Relaxed structures from a DFT study of these cases:
- an O vacancy with added N near the interface of amorphous SiO2 on β-Ga2O3(-201)
- an O vacancy near the interface of amorphous SiO2 on β-Ga2O3(-201)

They can include metastable forms and reference structures, such as a clean host or a free molecule. Learned potentials proposed many of the starting structures, and made any amorphous part.

A periodic cell (Ga60NO155Si33, charge +5), relaxed in HSE06:
249
Lattice="10.5862 0 0 0.3246 10.5813 0 0 0 27.0751" pbc="T T T"
Ga 8.014 0.589 0.317
Ga 4.127 6.81 0.271
Ga 10.279 2.901 0.592
Ga 1.766 4.773 0.652
O 9.78 1.13 0.838
O 3.511 5.177 0.886
O 5.83 7.17 0.921
O 8.072 9.406 0.908
O 8.994 6.527 1.044
O 1.424 3.053 1.133
O 2.073 0.333 1.208
Ga 6.399 8.837 1.246
O 10.783 8.876 1.271
O 6.983 1.617 1.42
O 3.078 7.99 1.388
O 4.13 2.39 1.476
O 6.308 4.489 1.484
O 5.169 10.105 1.527
O 9.121 3.831 1.632
O 0.888 5.941 1.762
Ga 0.165 0.101 2.23
Ga 4.563 4.098 2.191
Ga 5.338 1.218 2.28
Ga 7.455 3.231 2.252
Ga 6.59 6.123 2.334
Ga 9.048 8.481 2.266
Ga 2.483 2.105 2.37
Ga 1.502 7.571 2.374
Ga 3.536 9.617 2.353
Ga 9.708 5.474 2.501
O 7.204 8.031 2.986
O 0.793 1.533 3.313
O 1.729 9.33 3.32
O 9.544 10.076 3.266
O 3.485 0.751 3.438
O 5.79 2.874 3.445
O 2.99 3.681 3.418
O 5.106 5.697 3.432
O 10.047 7.311 3.423
O 7.977 5.374 3.459
O 6.33 0.16 3.699
O 8.487 2.329 3.715
O 4.504 8.608 3.739
O 10.68 4.45 3.812
O 2.305 6.621 3.844
Ga 8.031 0.623 4.103
Ga 10.217 2.719 4.089
Ga 1.841 4.876 4.116
Ga 4.051 6.912 4.22
Ga 6.193 9.073 4.213
Ga 3.475 0.92 5.238
Ga 5.633 3.071 5.22
Ga 1.605 9.417 5.17
Ga 7.807 5.233 5.26
Ga 9.992 7.32 5.251
O 7.276 3.6 5.93
O 1.044 7.823 5.938
O 3.226 9.885 5.941
O 0.107 0.009 6.017
O 7.904 0.706 6.043
O 5.098 1.441 5.961
O 10.112 2.825 6.028
O 9.453 5.703 5.975
O 4.51 4.254 6.087
O 1.723 4.952 6.051
O 6.658 6.396 6.13
O 3.916 7.064 6.122
O 8.814 8.479 6.091
O 6.067 9.172 6.103
O 2.354 2.081 6.165
Ga 0.695 1.568 6.963
Ga 8.34 2.461 6.983
Ga 2.928 3.717 6.99
Ga 10.56 4.557 6.996
Ga 2.138 6.689 7.027
Ga 9.458 10.039 6.985
Ga 6.172 0.351 7.075
Ga 5.105 5.779 7.058
Ga 7.267 7.925 7.098
Ga 4.304 8.795 7.081
O 9.504 1.215 8.014
O 1.139 3.352 8.053
O 3.341 5.452 8.063
O 7.675 9.682 8.103
O 6.846 1.872 8.231
O 9.01 3.908 8.228
O 0.608 6.062 8.161
O 5.516 7.606 8.161
O 2.78 8.204 8.197
O 4.895 10.369 8.212
O 1.601 0.552 8.38
O 3.916 2.731 8.405
O 10.446 9.005 8.395
O 6.083 4.758 8.45
O 8.254 6.867 8.456
Ga 3.316 1.051 8.607
Ga 10.004 7.273 8.786
Ga 1.584 9.402 8.821
Ga 5.631 3.049 8.928
Ga 7.82 5.134 8.863
Ga 9.248 1.479 9.777
Ga 0.891 3.621 9.83
Ga 3.201 5.562 9.856
Ga 7.616 9.847 9.912
Ga 5.402 7.697 9.966
O 0.288 2.003 10.48
O 2.57 3.979 10.538
O 9.26 10.383 10.504
O 3.098 1.157 10.647
O 4.801 6.086 10.585
O 7.027 8.25 10.63
O 6.18 0.496 10.745
O 2.076 6.779 10.694
O 9.903 7.42 10.715
O 10.357 4.711 10.848
O 7.628 5.212 10.811
O 1.604 9.551 10.846
O 5.427 3.182 10.921
O 4.341 8.928 11.003
Ga 4.488 0.092 11.212
O 8.275 2.366 11.229
Ga 1.376 0.964 11.549
Ga 8.12 7.112 11.606
Ga 10.368 9.239 11.597
Ga 0.562 6.207 11.66
Ga 2.753 8.165 11.69
Ga 3.538 3.01 11.846
Ga 5.772 4.948 11.79
Ga 8.845 4.195 11.884
Ga 6.501 1.917 12.07
O 10.539 0.287 12.603
O 8.912 8.709 12.639
O 4.722 1.288 12.726
O 6.458 6.465 12.682
Ga 9.173 1.463 12.758
O 2.024 2.309 12.802
O 0.881 7.864 12.812
O 4.2 4.498 12.856
O 8.988 5.968 12.929
O 1.491 5.173 12.955
O 3.716 7.416 13.146
O 9.736 3.146 13.216
O 6.856 3.566 13.207
O 7.576 0.693 13.319
Ga 0.893 3.55 13.662
Ga 3.09 5.745 13.723
Ga 5.517 7.389 13.892
Ga 8.291 9.602 14.075
N 4.086 0.607 14.26
Si 8.37 6.551 14.38
Si 0.561 7.85 14.438
O 7.355 7.959 14.479
Si 6.895 3.804 14.866
O 0.79 9.378 14.873
O 9.709 7.284 14.974
O 4.594 1.031 15.129
O 7.672 5.256 15.082
O 1.614 6.801 15.054
O 0.701 4.16 15.358
O 7.579 2.466 15.5
O 5.406 3.884 15.528
O 4.843 7.092 15.483
O 8.985 0.087 15.561
O 3.085 5.124 15.656
Si 1.433 5.433 15.977
Si 0.363 10.346 16.107
O 0.924 1.117 16.227
O 3.069 2.746 16.326
Si 7.948 1.181 16.418
Si 4.071 4.016 16.446
O 3.837 9.226 16.808
O 6.69 0.287 16.877
Si 4.814 7.912 16.864
Si 1.964 1.948 17.246
O 6.331 8.413 17.161
O 0.825 5.873 17.35
O 0.422 9.429 17.388
O 8.882 1.59 17.63
O 2.918 0.936 18.007
O 4.333 4.454 17.959
O 4.179 7.015 18.034
O 8.101 4.004 18.149
Si 6.645 9.726 18.06
O 1.223 2.897 18.293
Si 3.69 10.01 18.258
O 6.392 5.928 18.707
O 9.033 6.332 18.654
Si 10.643 6.189 18.768
O 5.228 10.043 18.806
Si 8.439 2.592 18.854
Si 4.797 5.769 18.864
Si 0.878 9.123 18.943
O 7.9 9.491 19.026
Si 7.831 5.322 19.076
O 2.464 9.384 19.1
O 0.65 7.577 19.27
O 7.071 2.037 19.5
Si 0.577 3.363 19.742
O 0.433 4.966 19.715
O 9.706 2.668 19.827
O 10.434 10.047 19.766
Si 8.919 9.722 20.3
O 4.265 5.8 20.361
O 7.821 4.857 20.606
Si 6.877 1.477 21.039
O 1.419 3.001 21.025
O 8.019 0.357 21.149
O 5.405 0.848 21.192
O 9.082 8.468 21.291
O 3.265 10.24 21.698
O 7.27 2.664 22.038
Si 7.247 4.278 22.025
Si 4.351 5.525 21.99
Si 4.097 0.757 22.148
O 3.504 2.237 22.221
O 5.694 4.659 22.186
Si 2.306 3.283 22.357
O 2.985 4.745 22.365
O 0.869 8.741 22.498
Si 9.82 8.574 22.751
Si 2.141 9.727 22.813
O 4.49 6.832 22.929
O 8.239 4.855 23.142
O 1.165 0.525 23.311
O 9.337 7.254 23.544
O 9.259 9.909 23.49
O 4.595 0.401 23.635
O 1.391 3.054 23.691
O 3.05 9.145 24.01
Si 8.254 6.163 24.094
O 6.732 6.624 24.208
Si 0.86 1.68 24.367
Si 5.214 7.124 24.384
Si 4.389 9.847 24.633
O 9.867 1.556 24.693
O 5.481 8.693 24.745
Si 8.959 0.192 24.849
O 7.64 0.668 25.624
O 8.691 5.76 25.586
O 4.295 6.557 25.575
O 1.582 1.421 25.819
O 9.911 9.7 25.925
O 4.049 10.502 26.083
O 0.228 7.214 26.311
O 1.801 9.355 26.339
Si 2.23 0.172 26.63
O 10.704 4.637 26.719
Si 9.763 6.033 26.723
Si 0.363 8.769 26.674

A periodic cell (Ga60NO155Si33, charge +4, net moment 1 μB), relaxed in HSE06:
249
Lattice="10.5862 0 0 0.3246 10.5813 0 0 0 27.0751" pbc="T T T"
Ga 8.008 0.612 0.323
Ga 4.123 6.831 0.276
Ga 10.277 2.923 0.606
Ga 1.764 4.794 0.663
O 9.778 1.151 0.832
O 3.509 5.197 0.888
O 5.827 7.196 0.916
O 8.066 9.43 0.909
O 8.984 6.549 1.045
O 1.427 3.07 1.129
O 2.069 0.35 1.199
Ga 6.394 8.862 1.26
O 10.777 8.898 1.269
O 6.975 1.651 1.409
O 3.071 8.015 1.382
O 4.127 2.415 1.477
O 6.305 4.515 1.481
O 5.162 10.133 1.519
O 9.113 3.864 1.623
O 0.873 5.979 1.741
Ga 0.162 0.122 2.234
Ga 4.564 4.122 2.2
Ga 5.336 1.243 2.284
Ga 7.453 3.258 2.259
Ga 6.59 6.146 2.334
Ga 9.045 8.505 2.271
Ga 2.483 2.13 2.378
Ga 1.501 7.59 2.382
Ga 3.533 9.641 2.359
Ga 9.707 5.5 2.509
O 7.201 8.053 2.983
O 0.791 1.558 3.308
O 1.725 9.35 3.317
O 9.542 10.1 3.263
O 3.482 0.774 3.438
O 5.792 2.902 3.442
O 2.99 3.705 3.419
O 5.103 5.721 3.427
O 10.047 7.334 3.424
O 7.976 5.395 3.457
O 6.339 0.176 3.676
O 8.5 2.347 3.7
O 4.51 8.621 3.723
O 10.694 4.463 3.796
O 2.309 6.627 3.833
Ga 8.033 0.648 4.115
Ga 10.222 2.74 4.113
Ga 1.848 4.888 4.156
Ga 4.051 6.933 4.231
Ga 6.191 9.099 4.218
Ga 3.461 0.958 5.246
Ga 5.628 3.108 5.223
Ga 1.596 9.447 5.175
Ga 7.808 5.269 5.264
Ga 9.994 7.348 5.261
O 5.098 1.468 5.931
O 7.281 3.627 5.907
O 1.052 7.844 5.927
O 3.225 9.907 5.916
O 0.095 0.045 6.004
O 7.904 0.74 6.037
O 10.115 2.856 6.04
O 9.463 5.723 5.96
O 2.33 2.134 6.133
O 4.501 4.286 6.087
O 1.722 4.977 6.071
O 6.65 6.443 6.1
O 3.908 7.089 6.125
O 8.81 8.518 6.072
O 6.066 9.205 6.09
Ga 0.699 1.595 6.971
Ga 8.331 2.499 6.995
Ga 2.929 3.735 7.019
Ga 10.554 4.589 7.034
Ga 9.449 10.073 6.99
Ga 6.158 0.394 7.079
Ga 5.106 5.818 7.058
Ga 2.134 6.716 7.055
Ga 7.263 7.964 7.09
Ga 4.297 8.834 7.082
O 9.5 1.25 8.02
O 1.148 3.387 8.09
O 3.34 5.466 8.087
O 5.516 7.646 8.147
O 7.675 9.724 8.094
O 6.833 1.918 8.198
O 9 3.958 8.21
O 0.597 6.106 8.154
O 2.774 8.238 8.194
O 4.892 10.398 8.172
O 1.613 0.565 8.343
O 3.927 2.729 8.402
O 6.099 4.811 8.405
O 8.261 6.906 8.424
O 10.445 9.035 8.379
Ga 3.324 1.052 8.689
Ga 9.999 7.312 8.803
Ga 1.577 9.432 8.836
Ga 5.64 3.11 8.926
Ga 7.821 5.185 8.873
Ga 9.266 1.484 9.793
Ga 0.956 3.608 9.891
Ga 3.236 5.53 9.893
Ga 7.602 9.884 9.912
Ga 5.401 7.767 9.957
O 0.308 1.992 10.477
O 9.261 10.386 10.498
O 3.036 1.06 10.634
O 2.647 3.934 10.599
O 4.816 6.148 10.572
O 7.047 8.27 10.6
O 6.163 0.519 10.732
O 2.09 6.756 10.698
O 9.912 7.423 10.718
O 5.569 3.338 10.837
O 7.675 5.282 10.808
O 1.577 9.516 10.84
O 10.392 4.697 10.884
O 4.354 8.983 10.992
O 8.294 2.38 11.226
Ga 4.485 0.167 11.34
Ga 1.373 0.976 11.588
Ga 8.117 7.136 11.622
Ga 2.782 8.172 11.647
Ga 10.363 9.235 11.602
Ga 0.578 6.209 11.684
Ga 5.789 5.029 11.779
Ga 8.841 4.213 11.909
Ga 6.465 2.014 12.003
Ga 3.574 3.015 12.033
O 10.524 0.286 12.607
O 4.714 1.57 12.6
O 8.906 8.705 12.64
O 6.457 6.551 12.682
Ga 9.146 1.466 12.771
O 1.979 2.324 12.83
O 0.861 7.843 12.828
O 4.241 4.576 12.88
O 8.985 5.971 12.949
O 1.514 5.177 12.991
O 3.692 7.455 13.136
O 9.724 3.145 13.236
O 6.909 3.614 13.196
O 7.563 0.685 13.322
Ga 0.874 3.564 13.688
Ga 3.111 5.794 13.759
Ga 5.521 7.531 13.882
N 4.941 9.801 13.931
Ga 8.281 9.606 14.07
Si 8.383 6.542 14.409
Si 0.571 7.824 14.451
O 7.399 7.956 14.532
O 4.793 10.451 14.836
Si 6.907 3.8 14.857
O 0.784 9.356 14.886
O 9.743 7.232 15.008
O 7.684 5.248 15.11
O 1.652 6.8 15.079
O 0.69 4.166 15.389
O 7.588 2.459 15.503
O 5.42 3.868 15.519
O 4.827 7.081 15.453
O 8.974 0.065 15.574
O 3.092 5.087 15.689
Si 1.452 5.424 15.997
Si 0.349 10.329 16.11
O 0.895 1.106 16.224
O 3.089 2.679 16.302
Si 7.929 1.163 16.412
Si 4.083 3.948 16.43
O 6.675 0.268 16.886
Si 4.777 7.849 16.864
O 3.762 9.134 16.865
Si 1.966 1.919 17.216
O 6.281 8.386 17.173
O 0.84 5.884 17.366
O 0.424 9.419 17.401
O 8.864 1.556 17.633
O 2.866 0.887 18.016
O 4.356 4.358 17.96
O 4.162 6.914 18.014
Si 6.609 9.706 18.054
O 8.131 3.984 18.157
O 1.241 2.892 18.267
Si 3.653 9.97 18.28
O 6.392 5.879 18.705
O 9.027 6.321 18.659
Si 4.799 5.685 18.848
Si 10.638 6.177 18.77
O 5.197 10.029 18.811
Si 8.452 2.565 18.851
Si 0.856 9.108 18.958
O 7.858 9.464 19.034
Si 7.838 5.297 19.078
O 2.439 9.358 19.156
O 0.624 7.565 19.298
O 7.077 2.04 19.511
Si 0.591 3.341 19.713
O 0.42 4.943 19.709
O 9.727 2.63 19.817
O 10.398 10.03 19.769
Si 8.884 9.7 20.297
O 4.274 5.739 20.352
O 7.825 4.844 20.614
Si 6.87 1.473 21.04
O 1.44 2.989 20.999
O 7.99 0.334 21.154
O 5.389 0.863 21.186
O 9.055 8.454 21.3
O 3.254 10.243 21.698
O 7.276 2.65 22.049
Si 7.252 4.265 22.032
Si 4.354 5.502 21.985
Si 4.089 0.756 22.148
O 3.496 2.233 22.249
O 5.697 4.639 22.201
Si 2.296 3.279 22.348
O 2.98 4.738 22.368
O 0.852 8.743 22.497
Si 9.802 8.573 22.754
Si 2.127 9.726 22.81
O 4.491 6.814 22.92
O 8.239 4.847 23.152
O 1.155 0.524 23.31
O 9.242 9.908 23.494
O 4.598 0.385 23.628
O 9.327 7.252 23.551
O 1.363 3.057 23.671
O 3.041 9.138 24
Si 8.249 6.158 24.103
O 6.724 6.612 24.212
Si 0.848 1.683 24.361
Si 5.205 7.114 24.38
Si 4.38 9.838 24.626
O 9.855 1.559 24.684
O 5.472 8.685 24.732
Si 8.945 0.197 24.85
O 7.63 0.68 25.625
O 8.687 5.762 25.596
O 4.285 6.56 25.576
O 1.58 1.431 25.807
O 9.9 9.712 25.926
O 4.039 10.501 26.071
O 10.8 7.231 26.304
O 1.788 9.37 26.329
Si 2.223 0.182 26.626
O 10.705 4.653 26.719
Si 9.76 6.046 26.733
Si 0.353 8.783 26.677

A periodic cell (Ga60NO155Si33, charge +3, net moment 2 μB), relaxed in HSE06:
249
Lattice="10.5862 0 0 0.3246 10.5813 0 0 0 27.0751" pbc="T T T"
Ga 7.991 0.606 0.33
Ga 4.102 6.827 0.28
Ga 10.255 2.918 0.612
Ga 1.747 4.784 0.669
O 9.761 1.143 0.837
O 3.494 5.186 0.877
O 5.808 7.186 0.919
O 8.046 9.42 0.901
O 8.976 6.558 1.049
O 1.404 3.061 1.135
O 2.056 0.348 1.21
Ga 6.376 8.851 1.272
O 10.762 8.902 1.265
O 6.949 1.642 1.407
O 3.046 8.007 1.383
O 4.106 2.399 1.481
O 6.282 4.5 1.481
O 5.14 10.119 1.527
O 9.079 3.866 1.604
O 0.848 5.975 1.729
Ga 0.139 0.109 2.244
Ga 4.542 4.107 2.204
Ga 5.315 1.23 2.297
Ga 7.432 3.246 2.265
Ga 6.565 6.131 2.338
Ga 9.029 8.485 2.261
Ga 2.462 2.114 2.387
Ga 1.481 7.574 2.393
Ga 3.513 9.627 2.374
Ga 9.687 5.486 2.513
O 7.184 8.037 2.978
O 0.773 1.54 3.313
O 1.704 9.333 3.323
O 9.519 10.082 3.259
O 3.464 0.759 3.449
O 5.772 2.886 3.447
O 2.97 3.692 3.415
O 5.077 5.703 3.422
O 10.031 7.318 3.42
O 7.954 5.374 3.453
O 6.327 0.153 3.669
O 8.491 2.323 3.684
O 4.496 8.593 3.716
O 10.68 4.434 3.778
O 2.291 6.596 3.824
Ga 8.016 0.63 4.125
Ga 10.206 2.716 4.137
Ga 1.827 4.861 4.175
Ga 4.027 6.91 4.239
Ga 6.173 9.08 4.222
Ga 5.601 3.082 5.232
Ga 1.563 9.427 5.187
Ga 3.427 0.938 5.264
Ga 7.78 5.241 5.266
Ga 9.963 7.328 5.262
O 5.075 1.438 5.923
O 7.263 3.594 5.895
O 9.442 5.692 5.938
O 1.027 7.813 5.913
O 3.201 9.876 5.906
O 0.071 0.028 6.018
O 7.885 0.721 6.037
O 10.092 2.828 6.048
O 2.289 2.12 6.123
O 4.468 4.252 6.097
O 1.692 4.943 6.075
O 6.613 6.419 6.076
O 3.868 7.055 6.122
O 8.775 8.501 6.051
O 6.036 9.179 6.084
Ga 0.68 1.572 7.009
Ga 8.306 2.473 7.013
Ga 2.899 3.695 7.046
Ga 10.52 4.563 7.043
Ga 9.418 10.05 7
Ga 6.124 0.368 7.086
Ga 5.074 5.793 7.064
Ga 2.099 6.684 7.061
Ga 7.232 7.935 7.08
Ga 4.26 8.807 7.085
O 9.476 1.23 8.043
O 1.113 3.357 8.107
O 3.294 5.421 8.092
O 0.559 6.081 8.14
O 5.47 7.597 8.119
O 7.644 9.696 8.077
O 6.799 1.889 8.19
O 8.968 3.944 8.191
O 2.735 8.207 8.188
O 4.871 10.358 8.165
O 10.421 8.997 8.349
O 1.62 0.53 8.355
O 3.9 2.668 8.42
O 6.077 4.775 8.381
O 8.237 6.871 8.387
Ga 3.325 0.989 8.795
Ga 9.966 7.284 8.807
Ga 1.541 9.404 8.849
Ga 5.612 3.083 8.931
Ga 7.791 5.16 8.876
Ga 9.243 1.43 9.835
Ga 0.909 3.558 9.919
Ga 3.16 5.476 9.904
Ga 5.317 7.721 9.934
Ga 7.546 9.838 9.901
O 0.307 1.921 10.472
O 4.755 6.088 10.531
O 6.977 8.208 10.524
O 9.221 10.319 10.459
O 2.612 3.864 10.605
O 3.036 0.964 10.719
O 2.002 6.695 10.695
O 9.861 7.377 10.702
O 6.123 0.461 10.757
O 5.589 3.313 10.821
O 7.65 5.249 10.791
O 1.508 9.468 10.825
O 10.337 4.636 10.903
O 4.267 8.938 10.931
O 8.296 2.334 11.256
Ga 4.496 0.065 11.501
Ga 1.343 0.916 11.616
Ga 8.029 7.072 11.588
Ga 2.708 8.129 11.613
Ga 10.281 9.186 11.616
Ga 0.482 6.172 11.713
Ga 5.729 4.993 11.768
Ga 6.458 1.993 11.997
Ga 8.776 4.164 11.952
Ga 3.521 2.961 12.069
O 8.713 8.679 12.516
O 10.475 0.227 12.6
O 4.706 1.595 12.616
O 6.373 6.531 12.618
O 0.76 7.854 12.826
Ga 9.144 1.421 12.898
O 1.927 2.281 12.858
O 4.19 4.536 12.869
O 8.971 5.961 12.933
O 1.458 5.141 12.988
O 3.607 7.399 13.081
O 6.937 3.646 13.175
O 7.505 0.738 13.319
O 9.704 3.115 13.287
N 5.56 9.604 13.548
Ga 0.849 3.539 13.729
Ga 3.058 5.764 13.735
Ga 7.678 9.531 13.702
Ga 5.427 7.541 13.807
Si 8.417 6.544 14.418
O 7.37 7.847 14.517
Si 0.57 7.869 14.47
O 5.03 10.212 14.457
Si 6.953 3.824 14.85
O 0.876 9.376 14.911
O 1.647 6.8 15.045
O 9.761 7.242 15.014
O 7.759 5.236 15.119
O 0.719 4.166 15.424
O 4.789 7.158 15.425
O 7.635 2.502 15.497
O 5.464 3.939 15.496
O 9.21 0.324 15.585
O 3.112 5.123 15.683
Si 1.47 5.449 15.996
Si 0.457 10.413 16.101
O 1.097 1.127 16.262
Si 8.075 1.223 16.4
O 3.191 2.748 16.372
Si 4.152 4.035 16.435
O 6.832 0.285 16.847
Si 4.81 7.956 16.813
O 3.837 9.27 16.851
O 6.338 8.436 17.113
Si 2.085 1.97 17.28
O 0.867 5.929 17.363
O 0.497 9.499 17.405
O 8.89 1.686 17.686
O 4.453 4.494 17.947
O 4.213 7.044 18.006
Si 6.715 9.743 17.994
O 3.004 1.003 18.145
O 8.103 4.101 18.176
O 1.287 2.929 18.302
Si 3.763 10.058 18.289
O 9.099 6.393 18.724
Si 4.848 5.824 18.846
O 6.443 6.05 18.783
Si 10.712 6.243 18.788
O 5.322 10.077 18.791
Si 8.443 2.686 18.87
Si 0.949 9.178 18.941
O 7.955 9.482 18.993
Si 7.871 5.407 19.116
O 2.533 9.429 19.144
O 0.722 7.63 19.288
O 7.071 2.15 19.537
Si 0.62 3.407 19.726
O 0.524 5.017 19.727
O 9.722 2.774 19.839
O 10.487 10.076 19.788
O 4.287 5.83 20.346
Si 8.954 9.753 20.261
O 7.856 4.91 20.643
Si 6.9 1.522 21.039
O 1.435 3.018 21.03
O 8.039 0.395 21.101
O 5.43 0.886 21.221
O 9.089 8.514 21.287
O 3.282 10.276 21.718
Si 7.267 4.305 22.038
Si 4.368 5.552 21.967
O 7.295 2.689 22.072
Si 4.116 0.791 22.163
O 5.709 4.685 22.187
O 3.52 2.268 22.251
Si 2.317 3.312 22.354
O 3.001 4.772 22.355
O 0.868 8.778 22.517
Si 9.813 8.621 22.746
Si 2.144 9.763 22.817
O 4.496 6.852 22.924
O 8.243 4.882 23.173
O 1.17 0.562 23.314
O 9.318 7.305 23.545
O 9.253 9.96 23.484
O 4.602 0.428 23.655
O 1.401 3.089 23.695
O 3.048 9.173 24.014
Si 8.252 6.202 24.106
O 6.724 6.644 24.222
Si 0.871 1.715 24.373
Si 5.204 7.144 24.386
Si 4.387 9.869 24.642
O 9.877 1.588 24.706
O 5.477 8.713 24.743
Si 8.961 0.226 24.854
O 7.643 0.705 25.628
O 8.691 5.805 25.597
O 4.28 6.585 25.576
O 1.598 1.448 25.818
O 9.9 9.715 25.915
O 4.044 10.515 26.093
O 0.224 7.238 26.311
O 1.786 9.385 26.331
Si 2.225 0.193 26.64
O 10.692 4.653 26.717
Si 9.764 6.058 26.741
Si 0.353 8.793 26.677
